AsP3 (space group Pm)
functional: r2SCAN+D3(BJ)
remark: doubtful: the cell's symmetry or starting geometry may have kept it from a lower structure
mean spacing of the layers: 3.950 Å

Ga2Se3 (space group C2/m)
functional: r2SCAN+D3(BJ)
mean spacing of the layers: 6.683 Å

NbMo2SSe5 (space group Cm)
functional: r2SCAN+D3(BJ)
mean spacing of the layers: 6.322 Å

BiAs3S6 (space group P21/m)
functional: r2SCAN+D3(BJ)
mean spacing of the layers: 9.261 Å

In2Te5 (diindium pentatelluride) (space group C2/m)
functional: HSE06+D3
mean spacing of the layers: 6.866 Å

Pt4S3Se5 (space group Pm)
functional: HSE06+D3
mean spacing of the layers: 5.226 Å

CdPSe2S (space group C2/m)
functional: HSE06+D3
mean spacing of the layers: 6.828 Å

Hf2ZrTiSe8 (space group P2)
functional: r2SCAN+D3(BJ)
mean spacing of the layers: 6.144 Å

TaMo2S6 (space group Cm)
functional: r2SCAN+D3(BJ)
mean spacing of the layers: 6.027 Å

FeNiSe4 (space group C2/m)
functional: r2SCAN+rVV10
mean spacing of the layers: 5.243 Å

ordered Sn0.5Ge0.5Se2 (space group P2/m)
functional: r2SCAN+D3(BJ)
mean spacing of the layers: 6.162 Å

PdNb2Te6 (space group C2/m)
functional: r2SCAN+D3(BJ)
mean spacing of the layers: 6.732 Å